DFT results

formula & symmetry & system & method & remark & E$_{rel}$ (reference: P$\bar{3}$m1 ordering, 29% unlike pairs) [meV per atom] \\
\hline
Ge$_{2}$Au$_{2}$Te$_{5}$ & P$\bar{3}$m1 & P-3m1 order with 14% unlike pairs & vdW-DF2 & doubtful: it includes the strain energy of another functional's geometry & -33.55 \\